Task: estimate the r2SCAN result for AuRhLa (space group No. 51).
Answer: states at Fermi level with spin-orbit coupling 0.58 per eV per atom

Task: estimate the r²SCAN+rVV10 result for PuCdLi$_{2}$Cl$_{8}$ (space group No. 10).
Answer: hole mass (at 4° from [101]) 0.91 m_e, hole mass (at 7° from [10−1]) 11 m_e and hole mass (along b) 11 m_e

Q: What does r2SCAN give for V$_{4}$NbHf (space group No. 216)?
A: The states at Fermi level with spin-orbit coupling is 1.58 per eV per atom and the cohesive energy with spin-orbit coupling is 5.16 eV/atom.

Task: estimate the r2SCAN result for ZnYF$_{6}$ (space group No. 225).
Answer: absorption of a small sphere in water (400 to 700 nm) 7.8 μm²/μm³ and absorption of a small sphere in water (700 to 1350 nm) 24 μm²/μm³

Task: estimate the r²SCAN+U result for Gd3UO7 (space group P-1).
Answer: magnetisation 0.58 T

Task: estimate the r2SCAN result for ScTiCu4Ga2 (space group P4/mmm).
Answer: interband ε2 (0.5 eV) 31, interband ε2 (0.75 eV) 21, interband ε2 (1 eV) 15, interband ε2 (1.25 eV) 20, interband ε2 (1.5 eV) 22 and interband ε2 (2 eV) 13

Q: What does r2SCAN give for LiTlSiF6 (space group P312)?
A: The r2SCAN gap without the coupling is 5.56 eV.

Task: estimate the r²SCAN+rVV10 result for V$_{2}$Te$_{3}$ (space group No. 12).
Answer: volume 24.3 Å³ per atom